RPBE on r2SCAN+rVV10 geometries run on a shorted capacitor of polar (Pca21) Hf0.5Zr0.5O2 (001) between O-ended RuO2(100) electrodes, 8 cation planes thick, ordered alloy, rutile RuO2 strained to fit the film, abrupt single-domain model, polarization counted from cubic fluorite, with 1/2 N added for each outermost cation at its top interface, polarized away from the top interface (remark: not checked against measurements; an energy is sensitive to spin; the reference film became distorted at an interface; includes any change in the interface's reconstruction) finished: energy change from the stoichiometric interface (relative to N2 at 0 K, uncorrected) = 2.68 eV per N added
RPBE on r2SCAN+rVV10 geometries run on a shorted capacitor of polar (Pca21) ZrO2 (111) between Ru(0001) electrodes, 6 cation planes thick, hcp Ru strained to fit the film, abrupt single-domain model, polarization counted from cubic fluorite, with 1/2 N added for each outermost cation at its top interface, polarized toward the top interface (remark: not checked against measurements; includes any change in the interface's reconstruction) finished: energy change from the stoichiometric interface (relative to N2 at 0 K, uncorrected) = -0.41 eV per N added